r2SCAN meta-GGA run on moissanite-6H (carborundum) finished: m_n* parallel to the (001) plane = 0.36 m0, electron effective mass along the c axis = 2.0 m0 [experiment: electron mass = 0.42 m_e (6H, in the basal plane), electron mass = 2 m_e (6H, along c, 300 K)]
r2SCAN meta-GGA run on PuY2LaO8 (space group Cmmm, no. 65) finished: electron effective mass along the c axis = 14 m0, electron effective mass along b = 33 m0, m_e* along a = 43 m0
r2SCAN meta-GGA run on Th3AsN3 (space group R-3, no. 148) finished: m_n* parallel to the (001) plane = 0.43 m0, electron effective mass along the c axis = 0.47 m0
r²SCAN+rVV10 run on Na2PuGeSe4 (space group P2/m) finished: effective mass m_n* for electrons 4° away from [10−1] = 15 m0, effective mass m_n* for electrons 5° away from [101] = 17 m0, electron effective mass along b = 20 m0
r²SCAN+rVV10 run on Y2PoS2 (space group P-3m1, no. 164) finished: m_n* parallel to the (001) plane = 0.52 m0, electron effective mass along the c axis = 0.82 m0
r²SCAN+rVV10 run on C28H24N2O2S (space group C2, no. 5) finished: electron effective mass along b = 1.4 m0, electron effective mass at 9° from the c axis = 10 m0, conduction-band effective mass 9° off the bc-plane normal = 30 m0
r2SCAN meta-GGA run on sodium niobium oxide (NaNbO3) (space group Pmc21, no. 26) finished: m_e* along a = 0.40 m0, electron effective mass along the c axis = 0.79 m0, electron effective mass along b = 0.93 m0
r²SCAN+rVV10 run on SnCdGe2Cl8 (space group P-1, no. 2) finished: effective mass m_n* for electrons 9° away from [1−10] = 0.39 m0, effective mass m_n* for electrons 14° away from [111] = 1.1 m0, effective mass m_n* for electrons 9° away from [11−1] = 1.6 m0
r²SCAN+U run on CoPbK2O4 (space group I-4, no. 82) finished: m_n* parallel to the (001) plane = 0.49 m0, electron effective mass along the c axis = 0.24 m0
r2SCAN meta-GGA run on barium tetrafluoroborate (Ba(BF4)2) (space group R-3m, no. 166) finished: m_n* parallel to the (001) plane = 0.56 m0, electron effective mass along the c axis = 0.72 m0
r2SCAN meta-GGA run on SrK2P2O6 (space group C2/m, no. 12) finished: conduction-band effective mass 8° off the bc-plane normal = 0.62 m0, electron effective mass along b = 0.70 m0, electron effective mass at 8° from the c axis = 1.2 m0
r2SCAN meta-GGA run on BaCu2(PO4)2 (space group P-1) finished: effective mass m_n* for electrons 9° away from [111] = 47 m0
r²SCAN+rVV10 run on Ba6Te5Se (space group C2/m, no. 12) finished: electron effective mass along b = 0.40 m0, electron mass transverse to that direction = 0.39 m0
r²SCAN+rVV10 run on lead sulphide (PbS) (space group P63/mmc, no. 194) finished: m_n* parallel to the (001) plane = 0.25 m0, electron effective mass along the c axis = 0.16 m0 [experiment: PbS (halite, Fm-3m): electron mass = 0.16 m_e (density-of-states), electron mass = 0.16 m_e]
r²SCAN+rVV10 run on SrN2Br2 (space group C2/m, no. 12) finished: electron effective mass at 8° from the a axis = 1.3 m0, electron effective mass along b = 1.7 m0, electron effective mass at 8° from the normal to the ab plane = 2.1 m0
r2SCAN meta-GGA run on ScMgCuSe3 (space group Cmcm, no. 63) finished: m_e* along a = 0.42 m0, electron effective mass along b = 2.6 m0, electron effective mass along the c axis = 2.8 m0
r2SCAN meta-GGA run on NbLi2O2N (space group C2/c, no. 15) finished: effective mass m_n* for electrons 2° away from [101] = 0.20 m0, electron effective mass along b = 0.65 m0, m_e* along [10−1] = 2.6 m0
r²SCAN+rVV10 run on C10H15Cl2N3Zn (space group P-1, no. 2) finished: effective mass m_n* for electrons 23° away from [111] = 3.8 m0, effective mass m_n* for electrons 10° away from [1−1−1] = 6.9 m0, effective mass m_n* for electrons 17° away from [1−11] = 20 m0
r²SCAN+rVV10 run on C3H7Br2NO2Pb (space group P21/c, no. 14) finished: m_e* along a = 0.15 m0, electron effective mass along b = 1.5 m0, electron effective mass perpendicular to the ab plane = 2.7 m0
r²SCAN+U+rVV10 run on KMgCo2Cl8 (space group P-1) finished: electron effective mass at 17° from the normal to the ab plane = 8.6 m0, conduction-band effective mass at 14° to the b direction = 13 m0
r2SCAN meta-GGA run on Li2EuSiSe4 (space group I-42m) finished: m_n* parallel to the (001) plane = 0.44 m0, electron effective mass along the c axis = 0.35 m0
r2SCAN meta-GGA run on Ag2CaSiS4 (space group I222, no. 23) finished: m_e* along a = 0.22 m0, electron effective mass along the c axis = 0.29 m0, electron effective mass along b = 0.55 m0
r2SCAN meta-GGA run on silver potassium nitrate (KAg(NO3)2) (space group C2/c, no. 15) finished: conduction-band effective mass 17° off the bc-plane normal = 1.1 m0, electron effective mass along b = 1.7 m0, electron effective mass at 17° from the c axis = 4.8 m0
r²SCAN+rVV10 run on Cd2(C4O4)(OH)2 (space group Pbca, no. 61) finished: m_e* along a = 0.45 m0, electron effective mass along the c axis = 0.46 m0, electron effective mass along b = 0.88 m0